Calculated properties

| formula | symmetry | method | result |
|---|---|---|---|
| MnNi4Pt5 | Pmmm | r2SCAN + SOC | magnetocrystalline anisotropy K 0.71 MJ/m³; MAE 0.12 meV per magnetic atom |
| Co2NiRh | Pmma | r2SCAN + SOC | magnetocrystalline anisotropy K 0.55 MJ/m³; MAE 0.053 meV per magnetic atom; magnetocrystalline anisotropy field μ₀H_A 0.98 T; magnetic hardness parameter κ 0.59; theoretical limit of the magnetic energy product (BH)_max 389 kJ/m³ |
| TiCoPt2 | I4/mmm | r2SCAN + SOC | magnetocrystalline anisotropy K 0.24 MJ/m³; MAE 0.085 meV per magnetic atom; magnetocrystalline anisotropy field μ₀H_A 1.6 T; magnetic hardness parameter κ 1.43; theoretical limit of the magnetic energy product (BH)_max 29 kJ/m³ |
| PdCrSnO6 | P42nm | r2SCAN + SOC | magnetocrystalline anisotropy K 0.18 MJ/m³; MAE 0.11 meV per magnetic atom |
| CaNi2Pd | R-3m | r2SCAN + SOC | magnetocrystalline anisotropy K -0.61 MJ/m³; MAE -0.12 meV per magnetic atom |
| NbFeCoIr | Pmmm | r2SCAN + SOC | magnetocrystalline anisotropy K 0.48 MJ/m³; MAE 0.081 meV per magnetic atom; magnetocrystalline anisotropy field μ₀H_A 2.0 T; magnetic hardness parameter κ 1.30; theoretical limit of the magnetic energy product (BH)_max 72 kJ/m³ |
| ScTiFeCo | F-43m | r2SCAN + SOC | magnetocrystalline anisotropy K -0.30 MJ/m³; MAE -0.052 meV per magnetic atom |
| Ni5Pd2Pt2 | C2/m | r2SCAN + SOC | magnetocrystalline anisotropy K 1.97 MJ/m³; MAE 0.28 meV per magnetic atom; magnetocrystalline anisotropy field μ₀H_A 8.6 T; magnetic hardness parameter κ 2.74; theoretical limit of the magnetic energy product (BH)_max 65 kJ/m³ |
| CoZn3 | P63/mmc | r2SCAN + SOC | magnetocrystalline anisotropy K -0.25 MJ/m³; MAE -0.079 meV per magnetic atom |
| CsEu2Cl5 | I4/mcm | r2SCAN + SOC | magnetocrystalline anisotropy K 1.19 MJ/m³; MAE 0.86 meV per magnetic atom; magnetocrystalline anisotropy field μ₀H_A 4.3 T; magnetic hardness parameter κ 1.74; theoretical limit of the magnetic energy product (BH)_max 99 kJ/m³ |
| osmium(IV) chloride | Cmmm | r2SCAN + SOC | magnetocrystalline anisotropy K 1.07 MJ/m³; MAE 0.78 meV per magnetic atom |
| Y4CoPd3 | P4/mmm | r2SCAN + SOC | magnetocrystalline anisotropy K -0.045 MJ/m³; MAE -0.047 meV per magnetic atom |
| Y2MnNi3As4 | P-4m2 | r2SCAN + SOC | magnetocrystalline anisotropy K -0.079 MJ/m³; MAE -0.082 meV per magnetic atom |
| CoNi9Cu2 | P4/mmm | r2SCAN + SOC | magnetocrystalline anisotropy K 0.17 MJ/m³; MAE 0.014 meV per magnetic atom; magnetocrystalline anisotropy field μ₀H_A 0.62 T; magnetic hardness parameter κ 0.67 |
| Li3SrMnN3 | R-3 | r2SCAN + SOC | magnetocrystalline anisotropy K 0.094 MJ/m³; MAE 0.055 meV per magnetic atom |
| V2Pd9Pt | P4/mmm | r2SCAN + SOC | magnetocrystalline anisotropy K 0.29 MJ/m³; MAE 0.16 meV per magnetic atom |